Within PBE+D3(BJ), Sb2Te3 in Pnma (+2% biaxial strain in the (100) plane) (remark: doubtful) is found to have an electron effective mass of 0.11 m_0.